DFT results

- Ti2FeCoAl8 (space group No. 139): PBEsol+DMFT long-time d-shell moment in the paramagnet (maximum over sites) 0.550 Bohr magnetons, largest instantaneous d-shell moment m_inst 1.676 Bohr magnetons, quasiparticle mass renormalisation 1.514
- LaNiCuZn (space group No. 160): DFT-PBEsol volume per atom 18.1 A^3/atom
- HfZr2Pt3Zn3 (space group No. 38): DFT-PBEsol compression modulus 164 GPa
- AuAsTe4 (space group No. 12), at a pressure of 1.5 GPa: DFT-PBEsol DOS within ~0.2 eV of EF 0.467 states/eV per atom
- TiNbCN (space group No. 25): DFT-r2SCAN dimensionless electron–phonon coupling λel-ph 1.066, mean free path of electrons at 300 K 1.756 nm
- HfGe5N8 (space group No. 216): DFT-r2SCAN harmonic mean of the directional hole effective masses 0.812 m₀, maximum phonon frequency at Γ (simulation cell) 950.6 cm^-1, ΔH_mix relative to Ge3N4 (Fd-3m) and Hf3N4 (Fd-3m) 102.6 meV atom⁻¹
- MgTiIrZn (space group No. 216): PET-OMAD-S (machine-learned potential) E_f -0.45 eV per atom
- AuIn3As2Te2 (space group P-4m2): LC-ωPBE calculated minimum direct energy gap 4.292 eV